Simulation summary

Calculations on rhombohedral La₃Au₃Sb₂AsH₃ (R3) with DFT-PBEsol (remark: doubtful: the gap is so narrow that the bands may be inverted) yield a mean electron effective mass of 0.66 m_e.
Calculations on triclinic Be₄Br₆ICl (P1) with r2SCAN+D3(BJ) yield a mean electron effective mass of 0.54 m_e.
Calculations on Ga2GeSe (I-42d) with HISS yield a mean electron effective mass of 0.08 m_e.
Calculations on rhombohedral Cs₂AgCl (R3m) with DFT-PBEsol yield a mean electron effective mass of 0.40 m_e.